Within r2SCAN, a neutral Co_{Si} center (3-fold site) in monoclinic Co2Hf3Si4 [#12] (27-atom cell, from the pure elements) is found to have a defect formation energy of 0.50 eV.